{"formula": "BaCuGe₃", "case": "(100)-oriented film, thickness ≈ 9 Å, indices referred to the ordered cell, Au substituted for the outermost Cu", "xc": "optPBE-vdW", "work function Φ [eV]": 3.79}
{"formula": "RuZn₂Si", "case": "(101̄0)-oriented film, thickness ≈ 10 Å, indices referred to the ordered cell, Co substituted for the outermost Ru", "xc": "BEEF-vdW", "work function Φ [eV]": 4.44}
{"formula": "rhombohedral Rh₃Al₄", "sg": "R3̄m", "case": "(101̄1) facet, 10.7 Å thick", "xc": "r2SCAN meta-GGA", "work function Φ [eV]": 4.17}
{"formula": "orthorhombic WAg", "sg": "Cmme", "case": "(010) facet, 8.9 Å thick", "xc": "HSE06 hybrid DFT", "work function Φ [eV]": 4.60}
{"formula": "monoclinic Sc₃TaNb₂C₆", "sg": "C2/m", "case": "(010) facet, 9.5 Å thick", "xc": "vdW-DF2", "work function Φ [eV]": 3.93}
{"formula": "trigonal Au₅In₂Sb₂", "sg": "P3̄m1", "case": "(112̄0) facet, 6.1 Å thick", "xc": "r2SCAN meta-GGA", "remark": "doubtful: the cell's symmetry or starting geometry may have kept it from a lower structure", "work function Φ [eV]": 4.68}
{"formula": "trigonal Pt₃Pd₂Zn₄", "sg": "P3̄m1", "case": "(101̄0) facet, 11.1 Å thick", "xc": "r2SCAN+rVV10+SOC", "work function Φ [eV]": 4.89}
{"formula": "tetragonal LaIrPtSi₂", "sg": "P4/nmm", "case": "(100) facet, 4.2 Å thick", "xc": "mBEEF", "work function Φ [eV]": 4.11}
{"formula": "orthorhombic La₃NiSi₃", "sg": "Imm2", "case": "(010) facet, 10.8 Å thick", "xc": "DFT (PBEsol)", "work function Φ [eV]": 3.53}
{"formula": "trigonal IrPt₂", "sg": "P3̄m1", "case": "(101̄0) facet, 16.7 Å thick", "xc": "DFT (PBEsol)", "work function Φ [eV]": 5.56}
{"formula": "rhombohedral Pd₂Te₃", "sg": "R3̄m", "case": "(101̄1) facet, 14.3 Å thick", "xc": "DFT (PBEsol)", "work function Φ [eV]": 4.83}
{"formula": "orthorhombic TaPt₂Pd", "sg": "Pmmn", "case": "(001) facet, 14.5 Å thick", "xc": "HSE06 hybrid DFT", "work function Φ [eV]": 5.13}
{"formula": "hexagonal YNiIn", "sg": "P6̄2m", "case": "(101̄0) facet, 12.7 Å thick", "xc": "HSE06 hybrid DFT", "work function Φ [eV]": 3.25}
{"formula": "BaGeAs", "case": "(112̄0)-oriented film, about 9 Å thick, with aluminum in place of the outermost arsenic", "xc": "MS1", "work function Φ [eV]": 3.35}
{"formula": "LaSc2Al3", "sg": "P4/mmm", "case": "(110) surface, 12.2 Å film", "xc": "HSE06 hybrid DFT", "work function Φ [eV]": 3.45}
{"formula": "hexagonal Ti₃Co₂Ga₃", "sg": "P6̄2m", "case": "(101̄0) facet, 5.7 Å thick", "xc": "r2SCAN meta-GGA", "work function Φ [eV]": 4.27}
{"formula": "Mg3Ga", "case": "(111) film, about 12 Å thick, with In for the outermost Ga", "xc": "MVS", "remark": "doubtful: the run may have ended in a false, metastable or unconverged electronic or spin state", "work function Φ [eV]": 3.78}
{"formula": "hexagonal Au₂SnBi", "sg": "P6̄m2", "case": "(112̄0) facet, 6.7 Å thick", "xc": "HSE06 hybrid DFT", "work function Φ [eV]": 4.46}
{"formula": "Al4Si", "sg": "I4/m", "case": "(110) surface, 13.2 Å film", "xc": "HSE06 hybrid DFT", "work function Φ [eV]": 4.19}
{"formula": "tetragonal Pd₅Zn₄Al", "sg": "P4/mmm", "case": "(110) facet, 8.8 Å thick", "xc": "DFT (PBEsol)", "work function Φ [eV]": 4.84}
{"formula": "Ag8As", "sg": "I4/mmm", "case": "(100) surface, 8.7 Å film", "xc": "HSE06 hybrid DFT", "remark": "doubtful", "work function Φ [eV]": 4.28}
{"formula": "rhombohedral CaNbO₃", "sg": "R3c", "case": "(112̄0) facet, 5.6 Å thick", "xc": "HSE06 hybrid DFT", "work function Φ [eV]": 2.66}
{"formula": "Ca4Se3", "sg": "R-3m", "case": "(10-11) surface, 10.6 Å film", "xc": "HSE06 hybrid DFT", "remark": "doubtful: the cells may differ in a second way, such as a distortion that only some of them made, so their differences needn't come from the stated change", "work function Φ [eV]": 3.83}
{"formula": "rhombohedral Sc₄Pd₂Al", "sg": "R3̄m", "case": "(0001) facet, 22.0 Å thick", "xc": "r2SCAN meta-GGA", "work function Φ [eV]": 2.71}
{"formula": "rhombohedral Zr₂AlC", "sg": "R3̄m", "case": "(112̄0) facet, 8.2 Å thick", "xc": "r2SCAN meta-GGA", "work function Φ [eV]": 3.01}
{"formula": "BaRh2In", "sg": "P63/mmc", "case": "(10-10) surface, 12.0 Å film", "xc": "optB88-vdW", "work function Φ [eV]": 2.68}
{"formula": "tetragonal Ti₂TaNbC₄", "sg": "P4mm", "case": "(110) facet, 6.6 Å thick", "xc": "r2SCAN meta-GGA", "work function Φ [eV]": 3.73}
{"formula": "monoclinic Ag₈In₂Sn", "sg": "C2/m", "case": "(001) facet, 12.7 Å thick", "xc": "HSE06 hybrid DFT", "work function Φ [eV]": 4.17}
{"formula": "HfTiCu3", "sg": "P4/nmm", "case": "(100) surface, 4.8 Å film", "xc": "HSE06 hybrid DFT", "work function Φ [eV]": 3.92}
{"formula": "ZrTe", "case": "freestanding sheet", "xc": "r2SCAN meta-GGA", "work function Φ [eV]": 3.72}
{"formula": "TaTe2", "case": "sheet", "xc": "mBEEF", "work function Φ [eV]": 5.22}
{"formula": "Y2ZrAs3", "sg": "I4/mmm", "case": "(110) surface, 5.6 Å film", "xc": "r2SCAN+D3(BJ)", "work function Φ [eV]": 3.45}